First-principles data

compound	space group	case	theory	remark	highest zone-center phonon [cm⁻¹]
ZnBe4Se2Te3	I-4m2	-	r²SCAN	without LO-TO splitting	540
fluorite-type PtSn₂	Fm3̄m, No. 225	-	optB88-vdW	without LO-TO splitting	129
Bi2TeO6	Ccce	-	MACE-MPA-0 (machine-learned potential)	without LO-TO splitting	702
AgLaSi	I4₁md, No. 109	(001)-plane biaxial strain: -1.2%	PBEsol	without LO-TO splitting	311
CInTa₂	R3m, No. 160	-	PET-OMat-S (machine-learned potential)	without LO-TO splitting	661
AlN₄ScY₂	Pmmm, No. 47	-	HSE06	without LO-TO splitting	686
MoSi	P4/nmm, No. 129	-	r²SCAN	without LO-TO splitting	385
VCo3Zn2	P4/mmm	-	r²SCAN	without LO-TO splitting	303
F₄PtZn	I4̄, No. 82	fixed PdZnF₄ cell	PBEsol	without LO-TO splitting	578
BeHMgP	P3m1, No. 156	-	HSE06	without LO-TO splitting	1534
C54 titanium disilicide	Fddd, No. 70	-1.2% [100] uniaxial strain	HSE06	without LO-TO splitting	447
Br₂IK	P6₃/mmc, No. 194	-	r²SCAN	without LO-TO splitting	204
Ir₂PtTi₃	P4/mmm, No. 123	+2.4% (001) biaxial strain, out-of-plane dimension fixed	PBEsol	without LO-TO splitting	285
Al₂LuSi₂	P3̄m1, No. 164	(0001)-plane biaxial strain: +1.6%	r²SCAN	without LO-TO splitting	367
AlGaNb₂Sb₂	P4̄m2, No. 115	-	PBEsol	without LO-TO splitting	301
LiPtTaZn	F4̄3m, No. 216	-	PBEsol	without LO-TO splitting	424